Simulation summary

Q: What does rSCAN give for PbSn3Co4Nb4 [#215] (remark: doubtful: it includes the strain energy of another functional's geometry)?
A: The alloy formation enthalpy from the F-43m parent compounds NbCoSn and NbCoPb is 0.828 meV/atom.